Computed values

[N12] monoclinic Al2 Ga1 Ge1 Rh1 Sc3 Sn1 (space group Pm) (remark: doubtful: it includes the strain energy of another functional's geometry): enthalpy of mixing ΔH_mix from the Amm2 end members Sc3RhGaAl2Ge2 and Sc3RhGaAl2Sn2 = 6.721 meV/atom